1T-PdTe<sub>2</sub> (+2% uniaxial strain along [11-20]) was studied in rev-vdW-DF2 (remark: without LO-TO splitting), where its highest-frequency Γ mode without LO–TO splitting equals 177 cm⁻¹.
MgZnSnO<sub>4</sub> (space group Imma) was studied in DFT (PBEsol), where its effective mass of electrons equals 0.25 mₑ.